Relaxed structures from a DFT study of atomic I adsorbed on Si-terminated CoSi2(111) precovered with 5.4 Co per nm²

They can include metastable forms and reference structures, such as a clean host or a free molecule. Learned potentials proposed many of the starting structures, and made any amorphous part.

A slab (Co42ISi72), relaxed in rev-vdW-DF2 with the first 54 atoms held:
115
Lattice="11.3475 0 0 -5.6737 9.8272 0 0 0 27.5" pbc="T T F"
Si 0 2.184 6
Si 3.783 2.184 6
Si 7.565 2.184 6
Si -1.891 5.46 6
Si 1.891 5.46 6
Si 5.674 5.46 6
Si -3.782 8.735 6
Si 0 8.735 6
Si 3.783 8.735 6
Co 1.891 1.092 6.772
Co 5.674 1.092 6.772
Co 9.456 1.092 6.772
Co 0 4.368 6.772
Co 3.783 4.368 6.772
Co 7.565 4.368 6.772
Co -1.891 7.643 6.772
Co 1.891 7.643 6.772
Co 5.674 7.643 6.772
Si 0 0 7.544
Si 3.783 0 7.544
Si 7.565 0 7.544
Si -1.891 3.276 7.544
Si 1.891 3.276 7.544
Si 5.674 3.276 7.544
Si -3.783 6.552 7.544
Si 0 6.552 7.544
Si 3.783 6.552 7.544
Si 1.891 1.092 9.088
Si 5.674 1.092 9.088
Si 9.456 1.092 9.088
Si 0 4.368 9.088
Si 3.783 4.368 9.088
Si 7.565 4.368 9.088
Si -1.891 7.643 9.088
Si 1.891 7.643 9.088
Si 5.674 7.643 9.088
Co 0 0 9.861
Co 3.783 0 9.861
Co 7.565 0 9.861
Co -1.891 3.276 9.861
Co 1.891 3.276 9.861
Co 5.674 3.276 9.861
Co -3.783 6.552 9.861
Co 0 6.552 9.861
Co 3.783 6.552 9.861
Si 0 2.184 10.633
Si 3.783 2.184 10.633
Si 7.565 2.184 10.633
Si -1.891 5.46 10.633
Si 1.891 5.46 10.633
Si 5.674 5.46 10.633
Si -3.782 8.735 10.633
Si 0 8.735 10.633
Si 3.783 8.735 10.633
Si -1.87 3.265 12.19
Si 1.913 3.255 12.171
Si 5.698 3.263 12.191
Si -3.77 6.544 12.186
Si 0.02 6.54 12.177
Si 3.814 6.547 12.178
Si -5.651 9.815 12.173
Si -1.88 9.812 12.174
Si 1.912 9.818 12.179
Co 1.921 5.445 12.925
Co -1.882 5.461 12.947
Co 0.008 8.729 12.94
Co 3.808 8.738 12.945
Co 0.023 2.161 12.957
Co 3.798 2.161 12.955
Co 7.589 2.168 12.962
Co 5.692 5.452 12.957
Co -3.771 8.727 12.96
Si 0.006 4.365 13.695
Si 3.809 4.36 13.746
Si 7.58 4.357 13.735
Si 1.907 7.629 13.721
Si 1.9 1.08 13.769
Si 5.708 1.086 13.752
Si 9.471 1.096 13.772
Si -1.879 7.628 13.758
Si 5.682 7.623 13.765
Si 0.039 2.157 15.217
Si 3.786 2.152 15.176
Si 1.925 5.474 15.173
Si -3.777 8.736 15.193
Si 0.046 8.712 15.171
Si 3.769 8.708 15.178
Si 7.59 2.146 15.276
Si -1.866 5.476 15.256
Si 5.664 5.481 15.272
Co 0.031 4.373 15.962
Co 7.577 4.365 16.044
Co 1.909 7.604 16.044
Co 1.891 1.062 16.127
Co 5.717 1.059 16.081
Co 9.507 1.081 16.117
Co 3.797 4.381 16.073
Co -1.872 7.649 16.096
Co 5.66 7.642 16.105
Si 9.414 3.297 16.746
Si 7.6 0.023 16.85
Si 5.75 3.308 16.794
Si -0.024 6.525 16.805
Si 7.577 6.482 16.792
Si 1.949 3.24 16.866
Si 3.8 6.494 16.896
Si -1.885 9.8 17.146
Si 0.006 0.075 17.218
Co 3.894 2.193 17.365
Co -3.805 8.651 17.4
Co 0.051 8.705 17.402
Co 3.792 8.7 17.407
Co -0.044 2.352 17.528
Co 1.819 5.415 17.502
I 0.632 4.03 19.432

A slab (Co42ISi72), relaxed in rev-vdW-DF2 with the first 54 atoms held:
115
Lattice="11.3475 0 0 -5.6737 9.8272 0 0 0 27.5" pbc="T T F"
Si 0 2.184 6
Si 3.783 2.184 6
Si 7.565 2.184 6
Si -1.891 5.46 6
Si 1.891 5.46 6
Si 5.674 5.46 6
Si -3.782 8.735 6
Si 0 8.735 6
Si 3.783 8.735 6
Co 1.891 1.092 6.772
Co 5.674 1.092 6.772
Co 9.456 1.092 6.772
Co 0 4.368 6.772
Co 3.783 4.368 6.772
Co 7.565 4.368 6.772
Co -1.891 7.643 6.772
Co 1.891 7.643 6.772
Co 5.674 7.643 6.772
Si 0 0 7.544
Si 3.783 0 7.544
Si 7.565 0 7.544
Si -1.891 3.276 7.544
Si 1.891 3.276 7.544
Si 5.674 3.276 7.544
Si -3.783 6.552 7.544
Si 0 6.552 7.544
Si 3.783 6.552 7.544
Si 1.891 1.092 9.088
Si 5.674 1.092 9.088
Si 9.456 1.092 9.088
Si 0 4.368 9.088
Si 3.783 4.368 9.088
Si 7.565 4.368 9.088
Si -1.891 7.643 9.088
Si 1.891 7.643 9.088
Si 5.674 7.643 9.088
Co 0 0 9.861
Co 3.783 0 9.861
Co 7.565 0 9.861
Co -1.891 3.276 9.861
Co 1.891 3.276 9.861
Co 5.674 3.276 9.861
Co -3.783 6.552 9.861
Co 0 6.552 9.861
Co 3.783 6.552 9.861
Si 0 2.184 10.633
Si 3.783 2.184 10.633
Si 7.565 2.184 10.633
Si -1.891 5.46 10.633
Si 1.891 5.46 10.633
Si 5.674 5.46 10.633
Si -3.782 8.735 10.633
Si 0 8.735 10.633
Si 3.783 8.735 10.633
Si -1.868 3.26 12.19
Si 1.911 3.251 12.175
Si 5.691 3.26 12.19
Si -3.762 6.539 12.187
Si 0.019 6.536 12.176
Si 3.804 6.536 12.178
Si -5.647 9.817 12.172
Si -1.879 9.816 12.172
Si 1.912 9.82 12.176
Co 1.909 5.43 12.934
Co 0.01 8.731 12.93
Co 3.81 8.731 12.932
Co 0.028 2.166 12.961
Co 3.79 2.166 12.961
Co 7.583 2.171 12.955
Co -1.866 5.447 12.956
Co 5.685 5.447 12.957
Co -3.765 8.732 12.958
Si 7.581 4.362 13.734
Si -1.883 7.624 13.745
Si 1.906 7.629 13.705
Si 5.697 7.624 13.746
Si 1.907 1.066 13.783
Si 5.699 1.091 13.756
Si 9.462 1.093 13.757
Si 0.005 4.359 13.758
Si 3.808 4.358 13.757
Si 0.047 2.151 15.196
Si 3.769 2.152 15.196
Si 1.909 5.473 15.166
Si -3.768 8.726 15.217
Si 0.053 8.716 15.156
Si 3.761 8.713 15.158
Si 7.583 2.15 15.267
Si -1.845 5.457 15.27
Si 5.663 5.457 15.272
Co 7.584 4.356 16.038
Co 1.909 7.621 16.017
Co 1.909 1.031 16.147
Co 5.701 1.069 16.087
Co 9.465 1.066 16.09
Co 0.036 4.362 16.088
Co 3.783 4.361 16.087
Co -1.865 7.643 16.06
Co 5.681 7.645 16.062
Si 5.748 3.302 16.789
Si 9.417 3.301 16.793
Si 7.582 6.478 16.776
Si 7.581 0.036 16.855
Si -0.039 6.504 16.866
Si 3.855 6.506 16.859
Si 1.91 3.249 17.097
Si -5.647 9.805 17.116
Si -1.878 9.806 17.113
Co -0.059 2.205 17.398
Co 3.879 2.204 17.399
Co 1.911 5.481 17.405
Co 0.044 8.697 17.382
Co 3.775 8.7 17.386
Co -3.76 8.622 17.538
I -3.789 7.152 19.582

A slab (Co42ISi72), relaxed in rev-vdW-DF2 with the first 54 atoms held:
115
Lattice="11.3475 0 0 -5.6737 9.8272 0 0 0 27.5" pbc="T T F"
Si 0 2.184 6
Si 3.783 2.184 6
Si 7.565 2.184 6
Si -1.891 5.46 6
Si 1.891 5.46 6
Si 5.674 5.46 6
Si -3.782 8.735 6
Si 0 8.735 6
Si 3.783 8.735 6
Co 1.891 1.092 6.772
Co 5.674 1.092 6.772
Co 9.456 1.092 6.772
Co 0 4.368 6.772
Co 3.783 4.368 6.772
Co 7.565 4.368 6.772
Co -1.891 7.643 6.772
Co 1.891 7.643 6.772
Co 5.674 7.643 6.772
Si 0 0 7.544
Si 3.783 0 7.544
Si 7.565 0 7.544
Si -1.891 3.276 7.544
Si 1.891 3.276 7.544
Si 5.674 3.276 7.544
Si -3.783 6.552 7.544
Si 0 6.552 7.544
Si 3.783 6.552 7.544
Si 1.891 1.092 9.088
Si 5.674 1.092 9.088
Si 9.456 1.092 9.088
Si 0 4.368 9.088
Si 3.783 4.368 9.088
Si 7.565 4.368 9.088
Si -1.891 7.643 9.088
Si 1.891 7.643 9.088
Si 5.674 7.643 9.088
Co 0 0 9.861
Co 3.783 0 9.861
Co 7.565 0 9.861
Co -1.891 3.276 9.861
Co 1.891 3.276 9.861
Co 5.674 3.276 9.861
Co -3.783 6.552 9.861
Co 0 6.552 9.861
Co 3.783 6.552 9.861
Si 0 2.184 10.633
Si 3.783 2.184 10.633
Si 7.565 2.184 10.633
Si -1.891 5.46 10.633
Si 1.891 5.46 10.633
Si 5.674 5.46 10.633
Si -3.782 8.735 10.633
Si 0 8.735 10.633
Si 3.783 8.735 10.633
Si 1.912 3.249 12.171
Si -1.872 3.264 12.19
Si 5.696 3.265 12.191
Si -3.762 6.537 12.191
Si 0.015 6.534 12.178
Si 3.81 6.535 12.178
Si -5.64 9.823 12.171
Si -1.882 9.821 12.171
Si 1.914 9.822 12.178
Co 1.91 5.423 12.927
Co -0.001 8.736 12.925
Co 3.823 8.737 12.927
Co 0.022 2.171 12.957
Co 3.796 2.169 12.956
Co 7.583 2.172 12.967
Co -1.873 5.449 12.967
Co 5.691 5.449 12.967
Co -3.764 8.731 12.956
Si 7.58 4.359 13.74
Si 1.906 7.634 13.655
Si 1.907 1.082 13.768
Si 5.695 1.087 13.758
Si 9.465 1.089 13.758
Si 0.007 4.361 13.758
Si 3.807 4.36 13.756
Si -1.877 7.627 13.758
Si 5.692 7.626 13.756
Si 0.053 2.153 15.194
Si 3.764 2.154 15.193
Si 1.911 5.466 15.17
Si 0.032 8.716 15.171
Si 3.787 8.715 15.17
Si -3.766 8.765 15.193
Si 7.585 2.153 15.275
Si -1.855 5.457 15.275
Si 5.677 5.457 15.276
Co 1.911 7.632 15.913
Co 5.678 1.047 16.092
Co 9.492 1.044 16.094
Co 1.909 1.081 16.116
Co 0.059 4.36 16.094
Co 3.763 4.362 16.093
Co 7.586 4.355 16.058
Co -1.85 7.662 16.092
Co 5.669 7.663 16.093
Si 7.583 0.082 16.77
Si 5.73 3.288 16.787
Si 9.438 3.286 16.785
Si -0.062 6.495 16.769
Si 3.881 6.495 16.771
Si 7.582 6.496 16.787
Si 1.911 3.342 17.183
Si -1.801 9.775 17.176
Si 5.626 9.777 17.184
Co -0.024 2.197 17.4
Co 3.843 2.195 17.397
Co -3.762 8.677 17.397
Co 1.909 5.623 17.489
Co 0.174 8.635 17.49
Co 3.65 8.638 17.489
I 1.917 7.628 19.28
